Simulation summary

Crystal & Symmetry & Functional & Cross-section at the first peak of the P K edge by the Bethe-Salpeter equation [Mb] \\
\hline
phosphorus trifluoride (PF$_{3}$) & Cmc2$_{1}$, no. 36 & the Bethe-Salpeter equation for an X-ray absorption spectrum (on r²SCAN's bands) & 1.25 \\
CuAu-ordered Ga2AsP & P-4m2 & the Bethe-Salpeter equation for an X-ray absorption spectrum (on r²SCAN's bands) & 0.33 \\
SiPF7 & R3m & the Bethe-Salpeter equation for an X-ray absorption spectrum (on r²SCAN's bands) & 1.28 \\